## L12 TaCo3(3 1 1) surface, 6.5-Å-thick slab
r2SCAN results
N(E) within ~0.2 eV of E_F: 0.738 states/eV per atom
near-E_F spin polarization: -63.42 %
largest local spin magnetic moment μ_spin: 1.769 μ_B

## trigonal KLi2LuSb2(11-20) surface (space group P-3m1), 4.6-Å-thick slab
HSE06 results
average distance from each atom to its closest neighbor: 2.953 Å
z_max − z_min of the slab's atomic positions: 3.969 Å
smallest interatomic separation: 2.781 Å

## trigonal SnSi15 (space group P3m1), neutral native silicon interstitial, 64-atom supercell, Si-rich conditions
r2SCAN+SOC results
remark: doubtful: it includes the strain energy of another functional's geometry
defect formation energy: 2.96 eV

## orthorhombic Mo2Si3C5(0 1 0) surface (space group Imm2), 7.6-Å-thick slab
PBEsol results
electron work function: 5.16 eV

## orthorhombic Mg2LaPd (space group Cmcm)
SOGGA results
N(E) within ~0.4 eV of E_F: 0.581 states/eV per atom

## rhombohedral Ga3Al4P7 (space group R3)
r2SCAN results
length of lattice vector a: 10.23 Å
c: 9.476 Å

## CaAl2Te4, (100) slab, slab thickness of about 12 Å, indexed in the ordered cell, Te atoms nearest the surface replaced with Se
HSE12 results
calculated band gap: 2.85 eV

## tetragonal BaIrRhP2(1 0 0) surface (space group I-4m2), 7.8-Å-thick slab
r2SCAN+SOC results
N(E) within ~0.2 eV of E_F: 0.287 states/eV per atom